Calculated properties

crystal; symmetry; method; result
triclinic C5H8N4O6; P-1, triclinic; r2SCAN+rVV10; "average volume of carbon atoms by Bader partitioning 7.7 Å^3; average volume of hydrogen atoms by Bader partitioning 2.8 Å^3; average volume of oxygen atoms by Bader partitioning 16.2 Å^3; average volume of nitrogen atoms by Bader partitioning 11.8 Å^3"
NaBa3RhO6; R-3c; DFT-r2SCAN; "average volume of sodium atoms by Bader partitioning 8.4 Å^3; average volume of barium atoms by Bader partitioning 23.4 Å^3; average volume of rhodium atoms by Bader partitioning 10.2 Å^3; average volume of oxygen atoms by Bader partitioning 14.4 Å^3"
monoclinic Ag5 Ba2 La1 Se6; C2/m, monoclinic; r2SCAN+rVV10; "average volume of silver atoms by Bader partitioning 20.9 Å^3; average volume of barium atoms by Bader partitioning 27.1 Å^3; average volume of lanthanum atoms by Bader partitioning 21.7 Å^3; average volume of selenium atoms by Bader partitioning 30.5 Å^3"
monoclinic Ba1 O9 V4; P2/c, monoclinic; r2SCAN+U; "average volume of barium atoms by Bader partitioning 24.0 Å^3; average volume of vanadium atoms by Bader partitioning 7.0 Å^3; average volume of oxygen atoms by Bader partitioning 12.9 Å^3"
monoclinic F4 Mn1; C2/c, monoclinic; r2SCAN+U+rVV10; "average volume of manganese atoms by Bader partitioning 6.3 Å^3; average volume of fluorine atoms by Bader partitioning 12.7 Å^3"
Y4ScRh5; P4/mmm; DFT-r2SCAN; "average volume of yttrium atoms by Bader partitioning 14.4 Å^3; average volume of scandium atoms by Bader partitioning 10.6 Å^3; average volume of rhodium atoms by Bader partitioning 24.9 Å^3"
tetragonal Ag12 Au3 Cu1; P4/mmm, tetragonal; DFT-r2SCAN; "average volume of copper atoms by Bader partitioning 13.5 Å^3; average volume of silver atoms by Bader partitioning 16.5 Å^3; average volume of gold atoms by Bader partitioning 19.8 Å^3"
monoclinic Ga1 Na1 O5 Te1; C2/c, monoclinic; DFT-r2SCAN; "average volume of sodium atoms by Bader partitioning 8.5 Å^3; average volume of gallium atoms by Bader partitioning 8.7 Å^3; average volume of tellurium atoms by Bader partitioning 8.3 Å^3; average volume of oxygen atoms by Bader partitioning 14.7 Å^3"
Ni5GeSb; P4/mmm; DFT-r2SCAN; "average volume of nickel atoms by Bader partitioning 11.9 Å^3; average volume of germanium atoms by Bader partitioning 13.6 Å^3; average volume of antimony atoms by Bader partitioning 16.5 Å^3"
rock salt SmBi; -; r2SCAN+rVV10; "average volume of samarium atoms by Bader partitioning 21.2 Å^3; average volume of bismuth atoms by Bader partitioning 44.0 Å^3"
monoclinic Ni2 Sc5; C2/c, monoclinic; DFT-r2SCAN; "average volume of scandium atoms by Bader partitioning 15.2 Å^3; average volume of nickel atoms by Bader partitioning 32.4 Å^3"
orthorhombic Hf2 Sn1 Ti3; Fmmm, orthorhombic; DFT-r2SCAN; "average volume of hafnium atoms by Bader partitioning 19.9 Å^3; average volume of titanium atoms by Bader partitioning 16.4 Å^3; average volume of tin atoms by Bader partitioning 28.4 Å^3"
orthorhombic In4 Ni2 Tb5; Pbam, orthorhombic; DFT-r2SCAN; "average volume of terbium atoms by Bader partitioning 19.0 Å^3; average volume of nickel atoms by Bader partitioning 20.6 Å^3; average volume of indium atoms by Bader partitioning 30.1 Å^3"
rhombohedral Cs1 Np3 Rb2 S8; R3m, rhombohedral; r2SCAN+rVV10; "average volume of cesium atoms by Bader partitioning 40.0 Å^3; average volume of rubidium atoms by Bader partitioning 29.6 Å^3; average volume of neptunium atoms by Bader partitioning 19.3 Å^3; average volume of sulfur atoms by Bader partitioning 35.0 Å^3"
Mo6Fe6C; Fd-3m; DFT-r2SCAN; "average volume of molybdenum atoms by Bader partitioning 14.9 Å^3; average volume of iron atoms by Bader partitioning 11.4 Å^3; average volume of carbon atoms by Bader partitioning 9.6 Å^3"
hexagonal Ag1 Nd1 Pb1; P6_3mc, hexagonal; DFT-r2SCAN; "average volume of neodymium atoms by Bader partitioning 22.2 Å^3; average volume of silver atoms by Bader partitioning 24.5 Å^3; average volume of lead atoms by Bader partitioning 32.2 Å^3"
monoclinic Ba1 Rb1 S4 Ta1; P2_1/m, monoclinic; r2SCAN+rVV10; "average volume of rubidium atoms by Bader partitioning 28.7 Å^3; average volume of barium atoms by Bader partitioning 27.1 Å^3; average volume of tantalum atoms by Bader partitioning 14.4 Å^3; average volume of sulfur atoms by Bader partitioning 36.0 Å^3"
trigonal B2 Ba1 O6 Pb2; P-3, trigonal; r2SCAN+rVV10; "average volume of barium atoms by Bader partitioning 24.8 Å^3; average volume of lead atoms by Bader partitioning 29.8 Å^3; average volume of boron atoms by Bader partitioning 1.7 Å^3; average volume of oxygen atoms by Bader partitioning 17.5 Å^3"
tetragonal Fe1 Mo1 O6 Ti1; P4_2nm, tetragonal; r2SCAN+U; "average volume of iron atoms by Bader partitioning 9.0 Å^3; average volume of titanium atoms by Bader partitioning 6.8 Å^3; average volume of molybdenum atoms by Bader partitioning 8.4 Å^3; average volume of oxygen atoms by Bader partitioning 12.3 Å^3"
trigonal Al2 Ga1 I8 K1; P-3, trigonal; r2SCAN+rVV10; "average volume of potassium atoms by Bader partitioning 28.9 Å^3; average volume of gallium atoms by Bader partitioning 24.1 Å^3; average volume of aluminum atoms by Bader partitioning 6.8 Å^3; average volume of iodine atoms by Bader partitioning 53.6 Å^3"
triclinic C3H7FeN2O2S; P-1, triclinic; r2SCAN+rVV10; "average volume of iron atoms by Bader partitioning 11.3 Å^3; average volume of carbon atoms by Bader partitioning 8.9 Å^3; average volume of oxygen atoms by Bader partitioning 17.2 Å^3; average volume of nitrogen atoms by Bader partitioning 12.6 Å^3; average volume of hydrogen atoms by Bader partitioning 6.7 Å^3; average volume of sulfur atoms by Bader partitioning 23.5 Å^3"
orthorhombic Ga8 Pd3 Y3; Immm, orthorhombic; DFT-r2SCAN; "average volume of yttrium atoms by Bader partitioning 15.7 Å^3; average volume of palladium atoms by Bader partitioning 19.7 Å^3; average volume of gallium atoms by Bader partitioning 18.3 Å^3"
rhombohedral Ag1 Au4 Ga2 La1; R-3m, rhombohedral; DFT-r2SCAN; "average volume of lanthanum atoms by Bader partitioning 21.6 Å^3; average volume of silver atoms by Bader partitioning 15.9 Å^3; average volume of gold atoms by Bader partitioning 23.3 Å^3; average volume of gallium atoms by Bader partitioning 15.0 Å^3"
tetragonal Al1 Ge1 Pr1; I4_1md, tetragonal; DFT-r2SCAN; "average volume of praseodymium atoms by Bader partitioning 22.4 Å^3; average volume of aluminum atoms by Bader partitioning 13.9 Å^3; average volume of germanium atoms by Bader partitioning 31.7 Å^3"